First-principles data

an unsupported (101) nanosheet comprising 6 cationic layers of t-Hf0.5Zr0.5O2 (P42/nmc) (indexed on a 3.6 × 3.6 × 5.2 Å cell, Hf and Zr in alternate planes, with 2 H2O taken up on each face, doped with 1 Ti for Hf per 45 Å² cell, dopants in the second cation layer at the face with the higher vacuum level before doping) was studied in LDA on r2SCAN+rVV10 geometries (remark: not checked against measurements; sensitive to the arrangement of H), where its ΔE_vac(doped) − ΔE_vac(undoped), both taken as the originally higher-E_vac face minus the originally lower one equals -0.02 eV.
Within PBEsol on r2SCAN+rVV10 geometries, an unsupported 6-cation-layer Hf0.5Zr0.5O2 (001) slab cleaved from the monoclinic P21/c phase (Hf and Zr in alternate planes, 2×1 cell, bare, doped with 1 Ge for Hf per 53 Å² cell, dopants in the middle layers) (remark: not checked against measurements; its sign can depend on which middle layer the dopants took) is found to have a ΔE_vac(doped) − ΔE_vac(undoped), both taken as the originally higher-E_vac face minus the originally lower one of 0.16 eV.
a freestanding ZrO2 membrane with (111) faces and 6 cation layers, derived from the polar oIII polymorph (Pca2_1) (polar axis c, with 1 × (OH⁻ added on the positive face and H⁺ added on the negative face), doped with 1 Si for Zr per 46 Å² cell, dopants in the outermost cation layer at the polarization's negative face) was studied in PBEsol on r2SCAN+rVV10 geometries (remark: not checked against measurements; includes a lasting rearrangement of the host; sensitive to the arrangement of H), where its Δ[E_vac(+P face) − E_vac(−P face)] on doping equals -0.77 eV.
a free-standing (001) film of 6 cation layers cut from monoclinic (P21/c) Hf0.5Zr0.5O2 (Hf and Zr in alternate planes, 2×1 cell, bare, doped with 1 Sr for Hf and 1 O vacancy per 53 Å² cell, dopants in the middle layers) was studied in PBEsol on r2SCAN+rVV10 geometries (remark: not checked against measurements; its sign can depend on which middle layer the dopants took), where its ΔE_vac(doped) − ΔE_vac(undoped), both taken as the originally higher-E_vac face minus the originally lower one equals -0.52 eV.
a free-standing (-111) film of 6 cation layers cut from monoclinic (P21/c) Hf0.5Zr0.5O2 (Hf and Zr in alternate planes, with 2 H2O taken up on each face, doped with 1 La for Hf and 1 interstitial H per 44 Å² cell, dopants in the second cation layer at the face with the higher vacuum level before doping) was studied in LDA on r2SCAN+rVV10 geometries (remark: not checked against measurements; sensitive to the arrangement of H), where its ΔE_vac(doped) − ΔE_vac(undoped), both taken as the originally higher-E_vac face minus the originally lower one equals 0.23 eV.
Within r2SCAN+rVV10, a freestanding ZrO2 membrane with (001) faces and 6 cation layers, derived from the polar oIII polymorph (Pca2_1) (polar direction c, 1×2 lateral cell, positive face capped with 2 OH⁻ and negative face with 2 H⁺, 1 Ba atoms on the Zr sublattice and 1 vacant O site per 53 Å² cell, dopants confined to the outermost cation layer of the negative-polarity face) (remark: not checked against measurements; includes a lasting rearrangement of the host; sensitive to the arrangement of H) is found to have a Δ[E_vac(+P face) − E_vac(−P face)] on doping of -0.57 eV.
a freestanding Hf0.5Zr0.5O2 membrane with (001) faces and 6 cation layers, derived from the polar oIII polymorph (Pca2_1) (polar axis c, Hf and Zr in alternating planes, 1×2 cell, with 2 OH⁻ on the positive face and 2 H⁺ on the negative face, doped with 1 Ca for Hf and 1 O vacancy per 53 Å² cell, dopants in the middle layers) was studied in PBEsol on r2SCAN+rVV10 geometries (remark: not checked against measurements; includes a rearrangement of a face; sensitive to the arrangement of H; its sign can depend on which middle layer the dopants took), where its Δ[E_vac(+P face) − E_vac(−P face)] on doping equals -0.39 eV.